{"formula": "Sr₂AuIn₈", "sg": "P4/mmm", "xc": "r2SCAN", "states at the Fermi level [per eV per atom]": 0.48}
{"formula": "KHgRu2O8", "sg": "P-1", "xc": "r2SCAN shifted to the HSE06 gap", "refractive index at 589 nm (at 27° from a)": 0.97, "refractive index at 589 nm (at 54° from b)": 1.83, "refractive index at 589 nm (nearly perpendicular to the ab plane)": 2.02}